DFT results

crystal & system & functional & remark & result \\
\hline
strontium-doped Hf0.25Zr0.75O2 in the polar Pca2_1 phase, Sr on 6.25% of cation sites with compensating V_O on 3.12% of O sites & cell and ions relaxed to zero stress, single Zr23Hf7Sr2O62 SQS cell & r²SCAN+rVV10 & - & effective number of nearest neighbors of Sr 6.2; average bond length of Sr 2.456 Å; effective number of nearest neighbors of Zr 6.5; average bond length of Zr 2.139 Å; effective number of nearest neighbors of Hf 6.6; average bond length of Hf 2.125 Å \\
perovskite SrZrO3 with 2 Nd for Sr and 1 Sr vacancy in 8 formula units & lowest arrangement found, stress-free, space group Pm & r²SCAN+rVV10 & not checked against measurements & effective number of neighbours coordinating strontium 7.5; maximum strontium offset with respect to its site in the ideal structure 0.26 Å; average Zr bond length 2.095 Å; length of the shortest bond to any zirconium atom 2.026 Å; effective number of neighbours coordinating zirconium 5.9; maximum zirconium offset with respect to its site in the ideal structure 0.09 Å \\